a-HfO<sub>2</sub> (6.7 OH/nm²), H2O adsorbed on a full inhibitor layer of hexanethiol (bound by HexSH + OH* → C6H13S* + H2O; 4.2 per nm²), at a gas pressure of 10 Pa, in a 1.19 nm² simulation cell
functional: transition-state theory on r2SCAN+rVV10
remark: this method missed its lab check on layers' densities and losses; one patch of a glass that a learned potential made
common logarithm of the fraction of sites occupied by the intact molecule at equilibrium at 250 °C, disregarding reactions: -5.1

clean Cu(111), trichloro(cyclopentadienyl)hafnium adsorbed on a full inhibitor layer of butanethiol (bound by BuSH → C4H9S* + ½ H2; 6.1 per nm²), at a gas pressure of 10 Pa, in a 1.48 nm² simulation cell
functional: transition-state theory on r2SCAN+rVV10
remark: not checked against measurements; with estimated vibrations
common logarithm of the fraction of sites occupied by the intact molecule at equilibrium at 250 °C, disregarding reactions: -11.3

clean (100) surface of TiN, bis(tert-butylimido)bis(dimethylamido)molybdenum adsorbed on a full inhibitor layer of bis(dimethylamino)dimethylsilane (bound by SiMe2(NMe2)2 → SiC4H12N* + C2H6N*; 1.1 per nm²), less one molecule per cell,, at a gas pressure of 10 Pa, in a 1.78 nm² simulation cell
functional: transition-state theory on r2SCAN+rVV10
remark: not checked against measurements; with estimated vibrations
common logarithm of the fraction of sites occupied by the intact molecule at equilibrium at 250 °C, disregarding reactions: 0.0

clean Ru(0001), trichloro(propyl)silane adsorbed, at a gas pressure of 10 Pa, in a 1.01 nm² simulation cell
functional: transition-state theory on rev-vdW-DF2//r2SCAN+rVV10
remark: this method missed its lab check on desorption
common logarithm of the fraction of sites occupied by the intact molecule at equilibrium at 250 °C, disregarding reactions: -6.1

a-Si<sub>3</sub>N<sub>4</sub> surface bearing 4.3 NH<sub>2</sub> groups and 4.3 NH groups per nm², dicarbonyl(methylcyclopentadienyl)(nitrosyl)molybdenum adsorbed on a full inhibitor layer of acetylacetone (enol) (bound by Hacac + NH2* → C5H7O2* + NH3; 3.4 per nm²), less one molecule per cell,, at a gas pressure of 10 Pa, in a 1.16 nm² simulation cell
functional: transition-state theory on ωB97M-V//r2SCAN+rVV10
remark: not checked against measurements; one patch of a glass that a learned potential made; the slab has a lower form; with estimated vibrations
common logarithm of the fraction of sites occupied by the intact molecule at equilibrium at 250 °C, disregarding reactions: -5.8

amorphous SiO2 with 4.1 OH per nm², (dimethylamino)dimethyl(octyl)silane adsorbed, 2.90 nm² cell, gas at 10 Pa
functional: transition-state theory on ωB97M-V//r2SCAN+rVV10
remark: not checked against measurements; crowded by its periodic images; one patch of a glass that a learned potential made; the slab has a lower form
common logarithm of the fraction of sites occupied by the intact molecule at equilibrium at 250 °C, disregarding reactions: -3.7

clean W(110), bis(cyclopentadienyl)dihydridomolybdenum adsorbed on a full inhibitor layer of acetic acid (bound by AcOH → C2H3O2* + ½ H2; 7.4 per nm²), less one molecule per cell,, at a gas pressure of 10 Pa, in a 1.48 nm² simulation cell
functional: transition-state theory on optB88-vdW//r2SCAN+rVV10
remark: not checked against measurements; with estimated vibrations
common logarithm of the fraction of sites occupied by the intact molecule at equilibrium at 250 °C, disregarding reactions: -8.6

clean Mo(110), tetrakis(dimethylamido)hafnium adsorbed on a full inhibitor layer of aniline (bound by aniline → C6H6N* + ½ H2; 2.6 per nm²), less one molecule per cell,, at a gas pressure of 10 Pa, in a 1.54 nm² simulation cell
functional: transition-state theory on optB88-vdW//r2SCAN+rVV10
remark: not checked against measurements; with estimated vibrations
common logarithm of the fraction of sites occupied by the intact molecule at equilibrium at 250 °C, disregarding reactions: -5.0

AlN(0001) with 0.75 ML NH<sub>2</sub> + 0.25 ML NH<sub>3</sub> on the surface Al atoms, bis(tert-butylimido)bis(dimethylamido)molybdenum adsorbed, at a gas pressure of 10 Pa, in a 1.00 nm² simulation cell
functional: transition-state theory on rev-vdW-DF2//r2SCAN+rVV10
remark: not checked against measurements; crowded by its periodic images; the polar slab has an unscreened field
common logarithm of the fraction of sites occupied by the intact molecule at equilibrium at 250 °C, disregarding reactions: -7.4

amorphous Al2O3 with 7.2 OH per nm², tetrakis(dimethylamido)molybdenum adsorbed on a full inhibitor layer of bis(dimethylamino)dimethylsilane (bound by SiMe2(NMe2)2 + H* → SiC4H12N* + C2H7N; 1.8 per nm²), less one molecule per cell,, 1.11 nm² cell, gas at 10 Pa
functional: transition-state theory on optB88-vdW//r2SCAN+rVV10
remark: not checked against measurements; its electronic state is in doubt; one patch of a glass that a learned potential made; the slab has a lower form; with estimated vibrations
common logarithm of the fraction of sites occupied by the intact molecule at equilibrium at 250 °C, disregarding reactions: -4.4

hydroxylated monoclinic ZrO2(-111), with 4.5 bridging OH per nm², tetrakis(dimethylamido)hafnium adsorbed on a full inhibitor layer of bis(dimethylamino)dimethylsilane (bound by SiMe2(NMe2)2 + H* → SiC4H12N* + C2H7N; 2.3 per nm²), less one molecule per cell,, 1.33 nm² cell, gas at 10 Pa
functional: transition-state theory on optB88-vdW//r2SCAN+rVV10
remark: not checked against measurements; with estimated vibrations
common logarithm of the fraction of sites occupied by the intact molecule at equilibrium at 250 °C, disregarding reactions: -3.0

Si(100)-(2×1), with one H on each dimer atom, methoxo(methyl)bis(methylcyclopentadienyl)hafnium adsorbed, 1.18 nm² cell, gas at 10 Pa
functional: transition-state theory on HSE06-D3(BJ)//r2SCAN+rVV10
remark: not checked against measurements
common logarithm of the fraction of sites occupied by the intact molecule at equilibrium at 250 °C, disregarding reactions: -7.5

clean C54-TiSi<sub>2</sub>(001), tricarbonyl(trimethylenemethane)ruthenium adsorbed on a full inhibitor layer of aniline (bound by aniline → C6H6N* + H*; 4.5 per nm²), less one molecule per cell,, at a gas pressure of 10 Pa, in a 1.57 nm² simulation cell
functional: transition-state theory on rev-vdW-DF2//r2SCAN+rVV10
remark: not checked against measurements; the slab has a lower form; with estimated vibrations
common logarithm of the fraction of sites occupied by the intact molecule at equilibrium at 250 °C, disregarding reactions: -9.0